Q: What does transition-state theory on r²SCAN+rVV10 give for the reaction O-H* + HfCp(NMe2)3 → O-Hf(C5H5)(NMe2)2* + HNMe2 (HfCp(NMe2)3 = (cyclopentadienyl)tris(dimethylamido)hafnium) at a full inhibitor layer of butylamine (bound by BuNH2 + OH* → C4H10N* + H2O; 4.2 per nm²) on amorphous HfO2 with 6.7 OH per nm² (1.19 nm² cell, gas at 10 Pa) (remark: not checked against measurements; a higher saddle may lie on the way; from a constrained structure, not a true saddle; one patch of a glass that a learned potential made; the true top may be higher; with estimated vibrations)?
A: The log10 A (s⁻¹), reaction from the adsorbed state, 250 °C is 8.1 and the log10 of the rate constant from the adsorbed state in s⁻¹ at 250 °C is -21.0.

Q: What does HSE06 on r²SCAN geometries give for interstitial Ru in amorphous HfSiO4 (charge +4, Fermi level at mid-gap, mean over cells' lowest sites) (remark: not checked against measurements; a learned potential made the glass)?
A: The solution energy relative to a free Ru atom is -0.03 eV.

Task: estimate the PBEsol result for the fcc Ir(001)/Cl/fcc Ir(001) junction with 6.8 Cl atoms per nm² (listed from the bottom up, close-packed rows parallel) (remark: the same calculation in r2SCAN missed its lab check; an idealized interface; a lower structure may exist).
Answer: W_sep,min 2.24 J m⁻²

Task: estimate the transition-state theory on HSE06-D3(BJ)//r²SCAN+rVV10 result for MoO2Cl2 adsorbed on a full inhibitor layer of dichlorodimethylsilane (bound by SiMe2Cl2 + H* → SiC2H6Cl* + HCl; 3.6 per nm²) on amorphous Al2O3 with 7.2×10¹⁴ OH/cm² (1.11 nm² cell, gas at 10 Pa) (remark: not checked against measurements; one patch of a glass that a learned potential made; the slab has a lower form; with estimated vibrations).
Answer: log₁₀ of the equilibrium fractional surface coverage of the undissociated molecule at 400 °C, reactions excluded -9.3

Q: What does r²SCAN+rVV10 give for isolated Na atom on suspended pristine bilayer SiO2 (hexagonal) (at the transition state for passing through)?
A: The structural deformation energy of the sheet is 0.07 eV.

Q: What does LC-ωPBE-D3(BJ)/SMD//B3LYP-D4 give for the aqueous cleavage of the Si-O bond of SiH3-OSiH3 (a cluster model of hydrogen silsesquioxane) by water (helped by H3PO4) (3 further explicit waters, etchant at 1 mol/L, an alternative to the lowest path found, associative path) (remark: this method missed its lab check)?
A: The maximum Gibbs energy rise from the reactants or any minimum to a later transition state at 25 °C is 74.2 kJ mol⁻¹.

Task: estimate the LC-ωPBE-D3(BJ)/SMD//B3LYP-D4 with no outer waters result for the aqueous-phase equilibrium with reactants [Cu(H2O)4]⁺ + N2H4 and products [Cu(N2H4)(H2O)2]⁺ + 2 H2O (ligand, in any protonation state: hydrazine) (remark: the same calculation in ωB97M-V/SMD missed its lab check; the method's mean absolute error on like measurements is 8.8 log units).
Answer: decadic logarithm of the complexation constant at 25 °C 8.2

Task: estimate the r²SCAN+rVV10//rev-vdW-DF2 result for the reaction Ru(dmbd)(CO)2* → Ru(CO)2* + dmbd* on Al-terminated RuAl(100) (dmbd: 2,3-dimethylbutadiene) (remark: the same calculation in rev-vdW-DF2 missed its lab check; the saddle is mainly another motion than the bond's breaking).
Answer: activation energy from the adsorbed reactant 0.94 eV